| Crystal | Symmetry | Case | Theory | Result | expt. |
|---|---|---|---|---|---|
| ordered Sn0.5Ge0.5O2 | Cmmm | - | r2SCAN+rVV10 | average volume per atom 11 Å^3/atom | - |
| Sr2Cu3Ge5 | Ibam | (1 0 1)-oriented surface | DFT-r2SCAN | surface energy σ 0.7 J/m² | - |
| Ni2P (dinickel phosphide) | P-62m | - | DFT-r2SCAN | E_f -0.5 eV atom⁻¹ | formation enthalpy = -44 kcal/mol (298 K) |
| NiGa2 | Fm-3m | (1 1 1)-oriented surface, spin-unpolarized | DFT-r2SCAN | workfunction 4.3 eV | - |